Calculated properties

AmZnPO (R-3m) was studied in r2SCAN meta-GGA, where its n(Am 6d) per atom summed over filled states equals 1.5, its americium 6d band centre (filled states only, Fermi level at zero) equals -4.50 eV, its n(Am 5f) per atom summed over filled states equals 6.3, its americium 5f band centre (filled states only, Fermi level at zero) equals -0.93 eV, its n(Zn 3d) per atom summed over filled states equals 10 and its zinc 3d band centre (filled states only, Fermi level at zero) equals -7.40 eV.
RhSbTe (P213) was studied in r2SCAN meta-GGA, where its n(Te 5s) per atom summed over filled states equals 1.8, its mean energy of the filled tellurium 5s states measured from the valence band edge equals -11.72 eV, its n(Te 5p) per atom summed over filled states equals 4.1 and its mean energy of the filled tellurium 5p states measured from the valence band edge equals -3.49 eV.
Within r²SCAN+U+rVV10, TlPbMnCl6 (P1, no. 1) is found to have a volume of 25 Å³ per atom.
Within r2SCAN meta-GGA, Y4TiIr5 (P4/mmm) is found to have a n(Y 4d) per atom summed over filled states of 2.1, an yttrium 4d band centre (filled states only, Fermi level at zero) of -2.82 eV, a n(Ti 3d) per atom summed over filled states of 2.8, a titanium 3d band centre (filled states only, Fermi level at zero) of -3.02 eV, a n(Ir 5d) per atom summed over filled states of 8.1 and an iridium 5d band centre (filled states only, Fermi level at zero) of -2.70 eV.